First-principles data

Within HSE06 ΔSCF on r2SCAN geometries, a scandium–vacancy defect pair (Sc_Mg–V_O) in MgO (Fm-3m, No. 225) (charge +1, atom: Sc with 5 O at 2.10 Å, part of the defect) (remark: such values missed their lab check, which had only other elements) is found to have a Sc 2p core-level shift with respect to Sc_Mg in the +1 charge state of -0.96 eV.

A scandium–hydrogen defect pair (Sc_Si–H_i) in 4H-SiC (4H polytype, charge -2, on the Si site with 4 C at 1.88 to 1.89 Å, atom: Sc with 1 H at 1.84 Å and 4 C at 2.12 to 2.16 Å, part of the defect) was studied in PBEsol ΔSCF on r2SCAN geometries (remark: such values missed their lab check, which had only other elements), where its Sc 2p core-level shift with respect to Sc_Si in the -1 charge state equals -0.59 eV.

Within PBEsol ΔSCF on r2SCAN geometries, a fluorine–scandium defect pair (F_O–Sc_Zr) in monoclinic ZrO2 (charge 0, on the O site with 3 Zr at 2.05 to 2.16 Å, atom: Sc with 6 O at 2.06 to 2.32 Å and 1 F at 2.18 Å, part of the defect) (remark: such values missed their lab check, which had only other elements) is found to have a Sc 2p core-level shift with respect to Sc_Zr in the -1 charge state of 0.44 eV.

A scandium–tantalum defect pair (Sc_Hf–Ta_Hf) in monoclinic HfO2 (P21/c, No. 14) (charge 0, atom: Sc with 7 O at 2.05 to 2.30 Å, part of the defect) was studied in PBEsol ΔSCF on r2SCAN geometries (remark: such values missed their lab check, which had only other elements), where its Sc 2p core-level shift with respect to Sc_Hf in the -1 charge state equals 0.30 eV.

A scandium–strontium defect pair (Sc_Hf–Sr_Hf) in HfZrO4 (Pc, No. 7) (polar orthorhombic phase, Hf and Zr in alternate (001) planes, charge -1, atom: Sc with 8 O at 2.00 to 2.71 Å, part of the defect) was studied in PBEsol ΔSCF on r2SCAN geometries (remark: such values missed their lab check, which had only other elements), where its Sc 2p core-level shift with respect to Sc_Hf in the -1 charge state equals -0.03 eV.

Within PBEsol ΔSCF on r2SCAN geometries, a scandium–yttrium defect pair (Sc_Al–Y_Al) in 2H-AlN (charge 0, atom: Sc with 5 N at 2.03 to 2.82 Å, part of the defect) (remark: such values missed their lab check, which had only other elements) is found to have a Sc 2p core-level shift with respect to Sc_Al in the 0 charge state of -0.16 eV.